First-principles data

Formula & Case & Functional & Result \\
\hline
gaseous PtH2(CO)2 & - & ωB97X-D3(BJ) & dipole moment 2.02 D \\
gaseous Pt(C2H5)(CH3)2Cp & - & ωB97X-D3(BJ) & dipole moment 1.16 D \\
gaseous In2(dmae)2(Me)4 & from the crystal with space group Pna21 & rev-vdW-DF2 & dipole moment 0.84 D; lowest harmonic wavenumber 18 cm-1; mean In-O bond length 2.228 Å; mean In-C bond length 2.176 Å; mean In-N bond length 2.609 Å \\
gaseous Co2(C8H17N2)4 (C8H17N2 has SMILES CC[N-]C(C)=NC(C)(C)C) & from the P21/c crystal, 4 f.u. per primitive cell & rev-vdW-DF2 & dipole moment 1.40 D; mean Co-N bond length 2.068 Å \\
gaseous WO(CH3O)3Cl & - & ωB97X-D3(BJ) & dipole moment 2.35 D \\
gaseous RhH(C2H4)2(acac)(PH2) & acac: acetylacetonate & ωB97X-D3(BJ) & dipole moment 2.94 D \\
gaseous Cr(CO)4(SMe2) & name: tetracarbonyl(dimethyl sulfide)chromium & ωB97M-V without VV10//ωB97X-D3(BJ) & dipole moment 5.84 D \\
gaseous MoO(SiHCl2)Cl2 & - & ωB97X-D3(BJ) & dipole moment 1.04 D \\